Computed values

formula & case & theory & remark & adsorption energy for molecular (undissociated) adsorption, negative if favourable [eV] \\
\hline
amorphous SiO2 surface with an OH density of 4.1 nm⁻² & tetrakis(ethylmethylamido)hafnium adsorbed on a full inhibitor layer of trimethoxy(propyl)silane (bound by Si(nPr)(OMe)3 + H* → SiC5H13O2* + CH4O; 2.8 per nm²), less one molecule per cell,, in-plane cell area 1.45 nm² & rev-vdW-DF2//r2SCAN+rVV10 & not checked against measurements; crowded by its periodic images; one patch of a glass that a learned potential made; the slab has a lower form & -1.01 \\